First-principles data

orthorhombic Mg2Y3Au3Zn in Amm2, (010) surface plane, 19.5 Å film by PET-OMat-S (machine-learned potential) → surface energy per unit area 1.09 J/m²
monoclinic Zr3TiNi4In2Sb2 in C2 by r2SCAN+rVV10 (remark: doubtful) → electron effective mass m* 0.57 m_e